{"formula": "ZnSnO3 with an amorphous structure", "case": "one H2 molecule, deepest energy well in a single cell, centered 2.29 Å from the closest atom of the undisturbed matrix, with a closest contact of 2.16 Å between H and O", "xc": "r2SCAN on r2SCAN+rVV10 geometries", "remark": "not checked against measurements; a learned potential made the glass; for the intact gas, which may also react with the glass; a lower site may be missing", "solution energy (from the free gas, negative if bound) [eV]": 0.50}
{"formula": "hydroxylated (101) face of α-cristobalite SiO2 with 4.9 OH nm⁻² present as single silanols", "case": "band of the O-H stretch of weakly hydrogen-bonded OH bonded to Hf and Si (one mode per cell) at the reacting site after the step Ga-O-H* + HfCl4 → Ga-O-HfCl3* + HCl (earlier: GaMe3 binds at O-H and loses Me as CH4, then H2O replaces the grafted group's Me with OH, releasing CH4 (twice)), lateral cell size 1.6 nm²", "xc": "DFT-PBEsol", "remark": "another conformer than in r2SCAN+rVV10; the product may have lower forms", "mean length of the stretching bonds [Å]": 0.992}
{"formula": "amorphous oxide of In and Ga in the atomic ratio 1:2", "case": "In atom (with a share of the trapped electrons; neighbours O at 2.14, 2.15, 2.18 and 2.32 Å; nearest metal Ga at 2.68 Å; 4.67 Å from the defect) at an O vacancy holding one H (charge -1; as H on metal; the missing O was bonded to 3 Ga; nearest metals Ga at 2.0 Å, Ga at 2.0 Å, Ga at 2.6 Å, In at 3.2 Å and Ga at 3.3 Å)", "xc": "LAK on r2SCAN geometries", "remark": "such values missed their lab check, which had only other elements; a learned potential made the glass; metals trap two of the electrons, and in HSE06 such forms are almost never as stable as charge +1", "quadrupole coupling C_Q of ¹¹⁵In [MHz]": 396, "field-gradient asymmetry η": 0.51}
{"formula": "a regular As-As bond with added O near the interface of Al2O3 on As-terminated GaAs(001)", "case": "1.0 Å into the GaAs from interface 1, the upper As-terminated (001) face of GaAs against Al2O3", "xc": "DFT-HSE06", "remark": "one site in one model; a metastable level; the passivant doesn't stay bonded at the defect; the defect moves or rebonds away from this site; includes a wider rearrangement of the stack; this method missed its lab check", "transition level above valence band of GaAs (+2/+1) [eV]": 0.42, "transition level above valence band of GaAs (0/-1) [eV]": 1.20, "transition level above valence band of GaAs (-1/-2) [eV]": 0.11}
{"formula": "amorphous oxide of Ga and Zn in the atomic ratio 1:2", "case": "Zn atom (bonded to 5 O; 3.35 Å from the defect) at interstitial H (charge -1; as H on metal; nearest metals Zn at 1.6 Å, Zn at 2.0 Å, Zn at 2.4 Å, Ga at 2.5 Å and Ga at 2.9 Å)", "xc": "DFT-r2SCAN", "remark": "not checked against measurements; a learned potential made the glass; usually not the lowest form at this charge; includes a lasting rearrangement of the glass; without the cell's charged background, about 0.2 eV higher per unit of positive charge; with the core hole its sign may differ", "initial-state Zn 1s binding-energy shift (relative to its element's mean in the defect-free film) [eV]": -0.12, "initial-state Zn 1s binding-energy shift (relative to the same atom without the defect) [eV]": -0.05}
{"formula": "amorphous oxide of In and Zn in the atomic ratio 2:1", "case": "O atom (neighbours Zn at 2.01 Å (which has 4 O), In at 2.03 Å (4 O), In at 2.17 Å (6 O), In at 2.23 Å (6 O); 3.92 Å from the defect) at an O vacancy (charge +2; the missing O was bonded to 3 In and 1 Zn; nearest metals In at 2.3 Å, Zn at 2.4 Å, In at 2.7 Å, In at 2.8 Å and In at 3.0 Å), broadening = 1 eV, energy calibrated to expt. ZnO peak", "xc": "LAK with a full core hole on r2SCAN geometries", "remark": "such values missed their lab check; a learned potential made the glass; includes a lasting rearrangement of the glass", "onset of the O K-edge absorption (where the cross-section reaches 0.25 Mb) [eV]": 531.53, "centroid of the O K-edge absorption (over 528 to 548 eV) [eV]": 538.25, "peak energy of the O K-edge absorption (1st of 3 peaks) [eV]": 534.7, "peak energy of the O K-edge absorption (2nd of 3 peaks) [eV]": 537.3, "peak energy of the O K-edge absorption (3rd of 3 peaks) [eV]": 541.1}
{"formula": "wet-etch hydrolysis of the Si-O bond of Si(C3H7)(OH)2-OSiH3 by water with H3PO4 as helper (cluster stand-in for a low-k film or silane monolayer)", "case": "associative pathway, 3 additional explicit waters, etchant concentration 1 mol/L", "xc": "ωB97M-V/SMD//B3LYP-D4", "remark": "this method missed its lab check", "Gibbs energy of the product complex relative to the separated reactants (25 °C) [kJ/mol]": 31.5}
{"formula": "clean β-Si3N4(0001) surface", "case": "C atom (bonded to 3 H and Si; one of 2 alike) of intact adsorbed SiMe2(NMe2)2, coverage 0.67 × 10¹⁴ cm⁻²", "xc": "r2SCAN ΔSCF on r2SCAN+rVV10 geometries", "remark": "its lab check passed, but had no case like this; the surface is metastable, as it has a lower form; at best metastable, as a reacted form is lower", "core-level C 1s binding energy (from the vacuum level of the adsorbate-free surface, calibrated to one measured line) [eV]": 290.32}
{"formula": "amorphous InGaZnO4 with 6.9 OH per nm²", "case": "band of the Ga-O stretch of OH bonded to two Ga (mixed with the In-O stretch of OH bonded to Ga and In; the lower in wavenumber of 2 such; one mode per cell) at the reacting site after the step O-GaMe2* + H2O → O-GaMe(OH)* + CH4 (earlier: GaMe3 binds at O-H and loses Me as CH4), 1.2 nm² cell", "xc": "rev-vdW-DF2", "remark": "not checked against measurements; one small patch, and a learned potential made the glass; the product may have lower forms; less sure, as it couples to atoms that were held", "infrared intensity (per cell, field normal to the surface) [km/mol]": 0.0}
{"formula": "reactant-side complex (gas-phase protolysis, Sn(CH3)3F + HF → Sn(CH3)2F2 + CH4)", "case": "spin multiplicity 1", "xc": "ωB97M-V//ωB97X-D3(BJ)", "remark": "not checked against measurements", "enthalpy at 298 K relative to the separated reactants [kJ/mol]": -42.1}
{"formula": "pristine C54 TiSi2(001)", "case": "F atom (bonded to C, and to Ti of the surface) of intact adsorbed hexafluoroacetylacetone (enol), coverage 0.64 × 10¹⁴ cm⁻²", "xc": "RPBE ΔSCF on r2SCAN+rVV10 geometries", "remark": "not checked against measurements; the thin slab distorts; the surface is metastable, as it has a lower form", "core-level F 1s binding-energy shift (relative to F bonded to C in gaseous Hhfac, a mean over 3 such atoms, after adding the adsorbate-free surface's work function) [eV]": -2.51}
{"formula": "the reaction N2H4* → 2 NH2* on Rh(111) precovered with 3.0 PF3 per nm²", "case": "1.01 nm² cell", "xc": "harmonic transition-state theory on optB88-vdW//rev-vdW-DF2", "remark": "the same calculation in rev-vdW-DF2 missed its lab check on clean surfaces' barriers; any barrier to entering the layer is left out", "log10 of the reaction probability per collision from the gas (300 °C, if the layer doesn't block it)": 0.0}
{"formula": "reaction Co(tmeda)Cl2* → CoCl2* + tmeda* on Co/Si-terminated CoSi(100) precovered with 5.1 CH3 per nm²", "case": "1.56 nm² cell, tmeda: tetramethylethylenediamine", "xc": "harmonic transition-state theory on RPBE//rev-vdW-DF2", "remark": "no saddle was found on the path; may be too fast, as any rise to the separated fragments isn't counted", "log10 of the reaction probability per collision from the gas (300 °C, if the layer doesn't block it)": -11.1}
{"formula": "one argon atom introduced into the amorphous Ti35Al15N50 structure", "case": "in one cell, at the most stable site, with nearby atoms Ti 2.44, Al 2.70, N 2.70, N 2.76, Ti 2.89, Ti 3.03 Å away, without zero-point energy", "xc": "DFT-r2SCAN", "remark": "not checked against measurements; the glass itself settled at a site, which makes this unsure; a most stable site has a host atom moved to another place, and a lower one may have been missed; a learned potential made the glass", "solution energy at the most stable site (per atom, from Ar gas) [eV]": 2.36}
{"formula": "cadmium telluride", "sg": "F-43m, no. 216", "case": "interstitial Ag at the Te core of the 30° Shockley partial, b = (1/6)⟨112⟩, line along ⟨110⟩, gliding on (111), most stable core structure found, 18.5 Å of dislocation line per defect", "xc": "HSE06 on r2SCAN geometries", "remark": "not checked against measurements", "most stable charge state (at the core, Fermi level 57% of the way up the gap) [e]": 1, "most stable charge state (in the bulk, Fermi level 57% of the way up the gap) [e]": 1}
{"formula": "reaction SiH3CH3* → CH3* + SiH3* on Ru/Si-terminated CsCl-type RuSi(110) precovered with 6.2 CO per nm²", "case": "simulation cell of 0.97 nm² in the surface plane", "xc": "rev-vdW-DF2", "remark": "not checked against measurements; it may split as it lands; the surface itself rearranges", "reaction energy (each species adsorbed separately) [eV]": 0.20}
{"formula": "pentatitanium trisilicide", "sg": "P6_3/mcm, no. 193", "case": "migration of the carbon interstitial, along [001], the fastest diffusion direction, p(CH4) = p(H2) = 1 bar, assuming a dilute solution and no compound formation", "xc": "PBEsol + harmonic transition-state theory on rescaled r2SCAN geometries and vibrations", "remark": "not checked against measurements; a lower path may have been missed; beyond the dilute limit, so only a formal value", "log10 of the permeability in atoms/(m s) (100 °C)": -6.6, "log10 of the permeability in atoms/(m s) (400 °C)": 8.4, "log10 of the permeability in atoms/(m s) (800 °C)": 15.6}
{"formula": "α-alumina", "sg": "R-3c, no. 167", "case": "carbon on the oxygen site neighboring fluorine on the oxygen site (CO–FO), charge +1, spin 1, about C1 symmetry, nucleus: Al with 5 O at 1.82 to 2.09 Å and 1 C at 2.10 Å, 2.1 Å from the atom with the most spin", "xc": "DD-PBE0 on HSE06 geometries", "remark": "the ground state is unsure; the sign means little, as η is near 1", "quadrupole coupling eQVzz/h of ²⁷Al [MHz]": -4.83}
{"formula": "gas-phase reaction of Ir(hfac)(CO)2 with CH3OH to give IrH(CH3O)(hfac)(CO)2", "case": "hfac: hexafluoroacetylacetonate", "xc": "ωB97X-D3(BJ)", "Hirshfeld charge on the Ir in the first reactant [e]": 0.10, "O-H distance (reacting bond in the second reactant) [Å]": 0.96, "O-H Mayer bond order (reacting bond in the second reactant)": 0.98, "Hirshfeld charge on the O in the second reactant [e]": -0.26}
{"formula": "In at the Cu(111)/bilayer graphene coincidence interface", "case": "one solute atom per 0.66 nm², matched at 12:13 surface cells, rotated by 16.1°, graphene strained by -1.5% and -1.5%", "xc": "rev-vdW-DF2", "remark": "not checked against measurements; an idealized interface, with no sites tried inside the graphene", "segregation energy from a substitutional site in bulk Cu (negative if bound) (most stable site) [eV]": -0.89}
{"formula": "tantalum arsenide", "sg": "I4_1md, no. 109", "case": "free-standing 2.34 nm thick (001) film, 16 atomic planes, asymmetric termination (top: Ta), 300 K, I ∥ in-plane <100> axis of lower conductance, from atomic-sphere weights", "xc": "DFT-r2SCAN", "remark": "a lower magnetic state may have been missed; the relaxation wasn't fully converged; magnetic here, unlike the bulk, perhaps spuriously", "share of the ballistic conductance (layer 7 from the top, Ta) [%]": 6.3, "share of the ballistic conductance (layer 8 from the top, As) [%]": 0.9, "share of the ballistic conductance (layer 9 from the top, Ta) [%]": 5.5, "share of the ballistic conductance (layer 10 from the top, As) [%]": 1.2, "share of the ballistic conductance (layer 11 from the top, Ta) [%]": 6.8, "share of the ballistic conductance (layer 12 from the top, As) [%]": 1.2}
{"formula": "amorphous oxide of Ga and Zn in the atomic ratio 2:1", "case": "Zn atom (neighbours O at 1.97, 2.00 and 2.02 Å; H at 1.69 Å; nearest metal Zn at 2.91 Å; 1.69 Å from the defect) at an O vacancy holding one H (charge -1; as H on metal; the missing O was bonded to 2 Ga and 2 Zn; nearest metals Ga at 1.8 Å, Zn at 2.1 Å, Zn at 2.1 Å, Ga at 2.4 Å and Ga at 3.3 Å)", "xc": "DFT-r2SCAN", "remark": "such values missed their lab check; a learned potential made the glass; metals trap two of the electrons; includes a lasting rearrangement of the glass", "quadrupole coupling C_Q of ⁶⁷Zn [MHz]": -15.9, "field-gradient asymmetry η": 0.64}
{"formula": "gaseous AsMe2(NEtMe)", "case": "name: (ethylmethylamino)dimethylarsine", "xc": "ωB97M-V//ωB97X-D3(BJ)", "remark": "not checked against measurements", "vertical ionization energy [eV]": 7.90, "adiabatic ionization energy [eV]": 7.25}
{"formula": "amorphous oxide of Ga and Zn in the atomic ratio 1:1", "case": "Ga atom (bonded to 5 O; 2.83 Å from the defect) at an O vacancy with one H 4.0 Å away (charge -1; as H on metal; the missing O was bonded to 2 Ga and 2 Zn; the metals nearest to the vacant site are Ga at 1.3 Å, Zn at 1.8 Å, Zn at 2.1 Å, Zn at 3.2 Å and Zn at 3.4 Å)", "xc": "HSE06 on r2SCAN geometries", "remark": "such values missed their lab check; a learned potential made the glass; metals trap two of the electrons", "quadrupole coupling C_Q of ⁷¹Ga [MHz]": -22.5}